PET-MAD-S 1.6 (machine-learned potential) run on Al4PAs2Sb (Pmm2, #25) finished: lowest zone-center optical phonon frequency (negative if imaginary) = 72.47 cm⁻¹
PET-MAD-S 1.6 (machine-learned potential) run on Li2BiNbO6 (R3, #146) finished: lowest zone-center optical phonon frequency (negative if imaginary) = 151.7 cm⁻¹
MACE-MPA-0 (machine-learned potential) run on La4Y2O9 (R3), +1% biaxial strain in the (0001) plane, other dimensions held finished: lowest zone-center optical phonon frequency (negative if imaginary) = 71.29 cm⁻¹
PBE+D3(BJ) run on ReSSe (P-6m2, #187) finished: lowest zone-center optical phonon frequency (negative if imaginary) = 29.74 cm⁻¹
PET-OMat-S (machine-learned potential) run on MgCuO2 (R-3m) finished: lowest zone-center optical phonon frequency (negative if imaginary) = -128.5 cm⁻¹
PET-MAD-S 1.6 (machine-learned potential) run on Mg2Sn2STe3 (Pmmm, #47) finished: lowest zone-center optical phonon frequency (negative if imaginary) = -158.9 cm⁻¹
PET-OMat-S (machine-learned potential) run on YInZr2N4 (Cmmm, #65) finished: lowest zone-center optical phonon frequency (negative if imaginary) = 102.7 cm⁻¹
r²SCAN run on RuCuAl2 (P4/mmm, #123), -3% biaxial strain in the (100) plane finished: lowest zone-center optical phonon frequency (negative if imaginary) = 161.5 cm⁻¹
PBEsol run on Zr3Sn3N8 (R-3m, #166) finished: lowest zone-center optical phonon frequency (negative if imaginary) = 85.49 cm⁻¹, mean clamped-ion dielectric constant = 8.399, zero-frequency electronic refractive index (directional average) = 2.898
PBE run on MoSe2, sheet finished: lowest zone-center optical phonon frequency (negative if imaginary) = 157.6 cm⁻¹
PET-OMat-S (machine-learned potential) run on La2FeAlO6 (P4/mmm, #123) finished: lowest zone-center optical phonon frequency (negative if imaginary) = 73.90 cm⁻¹
PBEsol run on NiAl5 (C2/m, #12) finished: lowest zone-center optical phonon frequency (negative if imaginary) = 112.5 cm⁻¹
PBE run on Ga3ScO6 (R3, #146) finished: lowest zone-center optical phonon frequency (negative if imaginary) = 148.8 cm⁻¹
revPBE+D3 run on Cu2O (Pn-3m, #224), +2.4% biaxial strain in the (111) plane, other dimensions held finished: lowest zone-center optical phonon frequency (negative if imaginary) = 30.61 cm⁻¹
MACE-MPA-0 (machine-learned potential) run on CuGe3Se3Te (P4/mmm) finished: lowest zone-center optical phonon frequency (negative if imaginary) = -79.34 cm⁻¹
SevenNet-0 (machine-learned potential) run on Zn4Se3Te (P3m1) finished: lowest zone-center optical phonon frequency (negative if imaginary) = 34.11 cm⁻¹
PBE run on CsLaS2 (R-3m, #166), +2% biaxial strain in the (0001) plane finished: lowest zone-center optical phonon frequency (negative if imaginary) = 53.96 cm⁻¹
PBEsol run on MgCd5Te6 (P3m1, #156) finished: lowest zone-center optical phonon frequency (negative if imaginary) = 17.91 cm⁻¹
MACE-MPA-0 (machine-learned potential) run on Nb2CP MAX phase finished: lowest zone-center optical phonon frequency (negative if imaginary) = 101.8 cm⁻¹
MACE-MPA-0 (machine-learned potential) run on HfN (P63/mmc, #194), +3.6% uniaxial strain along [0001] finished: lowest zone-center optical phonon frequency (negative if imaginary) = 107.5 cm⁻¹
PBE run on ordered AlAs0.75P0.25 (P-43m, #215) finished: lowest zone-center optical phonon frequency (negative if imaginary) = 99.85 cm⁻¹, mean clamped-ion dielectric constant = 9.202, zero-frequency electronic refractive index (directional average) = 3.034, optical anisotropy Δn (n_e − n_o) = 0.000
MACE-MPA-0 (machine-learned potential) run on Sr2NbTiO6 (P4/mmm, #123) finished: lowest zone-center optical phonon frequency (negative if imaginary) = 72.70 cm⁻¹
SevenNet-0 (machine-learned potential) run on TaSe2, sheet finished: lowest zone-center optical phonon frequency (negative if imaginary) = 101.2 cm⁻¹
LDA run on InSe, sheet, +3% biaxial strain in its plane finished: lowest zone-center optical phonon frequency (negative if imaginary) = 68.49 cm⁻¹
PBEsol run on WPt (P4/mmm), -4.5% uniaxial strain along [110] finished: lowest zone-center optical phonon frequency (negative if imaginary) = 89.22 cm⁻¹
PBE run on BaTiO3 (Amm2), -4.5% biaxial strain in the (010) plane, other dimensions held finished: lowest zone-center optical phonon frequency (negative if imaginary) = 163.7 cm⁻¹, mean clamped-ion dielectric constant = 6.033, zero-frequency electronic refractive index (directional average) = 2.456 [observed: unstrained BaTiO3 (P4mm): electronic permittivity 5.8 (from n squared); unstrained BaTiO3 (orthorhombic, Amm2): refractive index 2.395 (at 589 nm, least principal value)]
PBEsol run on Zn2SSe (P3m1), at 1.5 GPa finished: lowest zone-center optical phonon frequency (negative if imaginary) = 58.10 cm⁻¹, mean clamped-ion dielectric constant = 6.586
CHGNet 0.3.0 (machine-learned potential) run on SrRu2TiO6 (P4/mmm, #123) finished: lowest zone-center optical phonon frequency (negative if imaginary) = -302.4 cm⁻¹
PET-OMAD-S (machine-learned potential) run on MgSiAs2 (Pna21, #33) finished: lowest zone-center optical phonon frequency (negative if imaginary) = 53.50 cm⁻¹
SevenNet-l3i5 (machine-learned potential) run on ScGaBiAlO6 (R3, #146) finished: lowest zone-center optical phonon frequency (negative if imaginary) = 132.4 cm⁻¹
SevenNet-l3i5 (machine-learned potential) run on Hg4CI4 (I4/mmm, #139) finished: lowest zone-center optical phonon frequency (negative if imaginary) = -211.8 cm⁻¹
SevenNet-l3i5 (machine-learned potential) run on PbCu2O2 (I41/amd, #141) finished: lowest zone-center optical phonon frequency (negative if imaginary) = -176.6 cm⁻¹